C₁₅H₁₀Cl₃HgN₃O (space group P1̄) / r2SCAN+rVV10 / Hg 5d electron count per atom (filled states): 9.9 / occupied Hg 5d band centre relative to the VBM: -6.36 eV / C 2p electron count per atom (filled states): 2.6 / occupied C 2p band centre relative to the VBM: -5.30 eV / O 2p electron count per atom (filled states): 4.7 / occupied O 2p band centre relative to the VBM: -3.73 eV
Tl3CaPu2S6 (space group C2/m) / r2SCAN+rVV10 / S 3p electron count per atom (filled states): 4.6 / occupied S 3p band centre relative to the VBM: -2.68 eV
Ti₄FeCo (space group P4/mmm) / r²SCAN / Ti 3d electron count per atom (filled states): 3.0 / occupied Ti 3d band center relative to the Fermi level: -1.48 eV / Fe 3d electron count per atom (filled states): 7.0 / occupied Fe 3d band center relative to the Fermi level: -1.78 eV / Co 3d electron count per atom (filled states): 7.8 / occupied Co 3d band center relative to the Fermi level: -2.43 eV
BaRh₂GaP (space group I4mm) / r²SCAN / Ba 5p electron count per atom (filled states): 5.9 / occupied Ba 5p band center relative to the Fermi level: -13.89 eV / Rh 4d electron count per atom (filled states): 8.4 / occupied Rh 4d band center relative to the Fermi level: -3.06 eV / Ga 4s electron count per atom (filled states): 1.4 / occupied Ga 4s band center relative to the Fermi level: -6.41 eV
KRuInH₆ (space group P312) / r²SCAN / K 3p electron count per atom (filled states): 6.0 / occupied K 3p band centre relative to the VBM: -13.51 eV / Ru 4d electron count per atom (filled states): 7.5 / occupied Ru 4d band centre relative to the VBM: -1.36 eV / In 5s electron count per atom (filled states): 1.0 / occupied In 5s band centre relative to the VBM: -5.19 eV
Y₅P₄Se (space group C2/m) / r²SCAN / Y 4d electron count per atom (filled states): 2.0 / P 3p electron count per atom (filled states): 4.0 / occupied P 3p band center relative to the Fermi level: -2.97 eV / Se 4p electron count per atom (filled states): 4.7 / occupied Se 4p band center relative to the Fermi level: -4.52 eV
C15H11NO2 (space group P21) / r2SCAN+rVV10 / C 2p electron count per atom (filled states): 2.7 / occupied C 2p band centre relative to the VBM: -4.70 eV / H 1s electron count per atom (filled states): 0.7 / occupied H 1s band centre relative to the VBM: -5.49 eV / O 2p electron count per atom (filled states): 4.6 / occupied O 2p band centre relative to the VBM: -3.67 eV
Mg₃TeO₆ (space group R3̄) / r²SCAN / Te 5s electron count per atom (filled states): 0.6 / occupied Te 5s band centre relative to the VBM: -8.86 eV / Te 5p electron count per atom (filled states): 1.2 / occupied Te 5p band centre relative to the VBM: -5.00 eV / O 2p electron count per atom (filled states): 5.3 / occupied O 2p band centre relative to the VBM: -2.03 eV
Sn(CH₃)₂(SCN)₂ (space group Pmmn) / r2SCAN+rVV10 / N 2p electron count per atom (filled states): 3.8 / occupied N 2p band centre relative to the VBM: -3.57 eV / H 1s electron count per atom (filled states): 0.7 / occupied H 1s band centre relative to the VBM: -5.04 eV / S 3p electron count per atom (filled states): 4.2 / occupied S 3p band centre relative to the VBM: -1.70 eV
C₆H₈BaN₆O₈ (space group P1̄) / r2SCAN+rVV10 / Ba 5p electron count per atom (filled states): 6.0 / occupied Ba 5p band centre relative to the VBM: -9.67 eV / C 2p electron count per atom (filled states): 1.8 / occupied C 2p band centre relative to the VBM: -6.33 eV / O 2p electron count per atom (filled states): 4.8 / occupied O 2p band centre relative to the VBM: -2.80 eV
ZnGa2Se2S2 (space group C2) / r²SCAN / Zn 3d electron count per atom (filled states): 10 / occupied Zn 3d band centre relative to the VBM: -6.30 eV / Ga 4s electron count per atom (filled states): 1.0 / occupied Ga 4s band centre relative to the VBM: -7.34 eV / Ga 4p electron count per atom (filled states): 1.7 / Se 4p electron count per atom (filled states): 4.6
Ag2Cr2VS6 (space group C2/m) / r²SCAN / S 3p electron count per atom (filled states): 4.7 / occupied S 3p band centre relative to the VBM: -3.09 eV
TlMnPuBr₆ (space group P3̄1c) / r2SCAN+U / Tl 6s electron count per atom (filled states): 2.0 / occupied Tl 6s band centre relative to the VBM: -3.71 eV / Tl 6p electron count per atom (filled states): 0.7 / Mn 3d electron count per atom (filled states): 5.2 / occupied Mn 3d band centre relative to the VBM: -3.46 eV / Pu 6d electron count per atom (filled states): 1.8
TaPd₁₂In₃ (space group P4/mmm) / r²SCAN / In 5p electron count per atom (filled states): 1.9 / occupied In 5p band center relative to the Fermi level: -3.63 eV
C₁₁H₁₂OS₂ (space group P1̄) / r2SCAN+rVV10 / C 2p electron count per atom (filled states): 2.8 / occupied C 2p band centre relative to the VBM: -4.84 eV / H 1s electron count per atom (filled states): 0.7 / occupied H 1s band centre relative to the VBM: -5.65 eV / O 2p electron count per atom (filled states): 4.6 / occupied O 2p band centre relative to the VBM: -5.29 eV
Cr₄Rh₄Pt₅ (space group I4/m) / r²SCAN / Cr 3d electron count per atom (filled states): 4.9 / occupied Cr 3d band center relative to the Fermi level: -2.10 eV / Rh 4d electron count per atom (filled states): 8.2 / occupied Rh 4d band center relative to the Fermi level: -2.74 eV / Pt 5d electron count per atom (filled states): 8.9 / occupied Pt 5d band center relative to the Fermi level: -3.88 eV
HfPdAgZn (space group F4̄3m) / r²SCAN / Hf 5d electron count per atom (filled states): 3.2 / occupied Hf 5d band center relative to the Fermi level: -2.61 eV / Pd 4d electron count per atom (filled states): 9.3 / occupied Pd 4d band center relative to the Fermi level: -3.58 eV / Ag 4d electron count per atom (filled states): 9.7 / occupied Ag 4d band center relative to the Fermi level: -5.76 eV
In₁₂Ga₃Sn (space group Pmmm) / r²SCAN / In 5s electron count per atom (filled states): 1.3 / occupied In 5s band center relative to the Fermi level: -4.54 eV / In 5p electron count per atom (filled states): 1.7 / occupied In 5p band center relative to the Fermi level: -3.81 eV / Ga 4s electron count per atom (filled states): 1.4 / occupied Ga 4s band center relative to the Fermi level: -4.94 eV
C20H28AuS6 (space group P-1) / r2SCAN+rVV10 / Au 5d electron count per atom (filled states): 9.1 / occupied Au 5d band center relative to the Fermi level: -5.61 eV / C 2p electron count per atom (filled states): 3.2 / H 1s electron count per atom (filled states): 0.7 / occupied H 1s band center relative to the Fermi level: -5.73 eV / S 3p electron count per atom (filled states): 4.1
BaSr₄Ca (space group P4/mmm) / r²SCAN / Ba 5p electron count per atom (filled states): 6.0 / occupied Ba 5p band center relative to the Fermi level: -14.61 eV
Cs₂AgIrF₆ (space group Fm3̄m) / r²SCAN / F 2p electron count per atom (filled states): 5.7 / occupied F 2p band centre relative to the VBM: -4.81 eV
Ca₂AlSbO₆ (space group P2₁/c) / r²SCAN / O 2p electron count per atom (filled states): 5.2 / occupied O 2p band centre relative to the VBM: -1.98 eV
La₄Y₃MgTe₈ (space group R3̄m) / r2SCAN+rVV10 / La 5d electron count per atom (filled states): 2.3 / La 4f electron count per atom (filled states): 0.2 / occupied La 4f band center relative to the Fermi level: -2.06 eV / Y 4d electron count per atom (filled states): 2.2 / Te 5s electron count per atom (filled states): 1.6 / occupied Te 5s band center relative to the Fermi level: -12.55 eV
Cs₂HgIn₂Br₆ (space group P1̄) / r2SCAN+rVV10 / In 5p electron count per atom (filled states): 1.5 / Br 4p electron count per atom (filled states): 5.5 / occupied Br 4p band centre relative to the VBM: -1.73 eV
PdTeO4 (space group P21/c) / r²SCAN / O 2p electron count per atom (filled states): 4.9 / occupied O 2p band centre relative to the VBM: -4.31 eV
half-Heusler ZrNiSn / r²SCAN / Zr 4d electron count per atom (filled states): 3.1 / occupied Zr 4d band centre relative to the VBM: -1.87 eV / Ni 3d electron count per atom (filled states): 8.8 / occupied Ni 3d band centre relative to the VBM: -1.92 eV / Sn 5s electron count per atom (filled states): 1.4 / occupied Sn 5s band centre relative to the VBM: -7.61 eV
Mg9Si5 (space group R32) / r²SCAN / Si 3p electron count per atom (filled states): 4.3 / occupied Si 3p band centre relative to the VBM: -2.71 eV
YSc₂In₃ (space group P4/mmm) / r²SCAN / In 5p electron count per atom (filled states): 2.3 / occupied In 5p band center relative to the Fermi level: -2.63 eV
Y3Cu2In9 (space group Immm) / r²SCAN / Y 4d electron count per atom (filled states): 2.2 / occupied Y 4d band center relative to the Fermi level: -2.03 eV / Cu 3d electron count per atom (filled states): 9.7 / occupied Cu 3d band center relative to the Fermi level: -3.30 eV / In 5s electron count per atom (filled states): 1.1 / occupied In 5s band center relative to the Fermi level: -6.18 eV
Rb₂PbZnO₄ (space group I4̄) / r²SCAN / Zn 3d electron count per atom (filled states): 9.9 / occupied Zn 3d band centre relative to the VBM: -4.38 eV / O 2p electron count per atom (filled states): 5.1 / occupied O 2p band centre relative to the VBM: -1.75 eV
Mg₇Ag₂Au₂ (space group Imm2) / r²SCAN / Ag 4d electron count per atom (filled states): 9.9 / occupied Ag 4d band center relative to the Fermi level: -5.42 eV / Au 5d electron count per atom (filled states): 9.8 / occupied Au 5d band center relative to the Fermi level: -5.22 eV
E-type Ho₂Si₂O₇ (space group Pnma) / r²SCAN / Ho 5d electron count per atom (filled states): 1.1 / occupied Ho 5d band centre relative to the VBM: -2.82 eV / Si 3p electron count per atom (filled states): 0.9 / occupied Si 3p band centre relative to the VBM: -3.89 eV / O 2p electron count per atom (filled states): 5.1 / occupied O 2p band centre relative to the VBM: -2.33 eV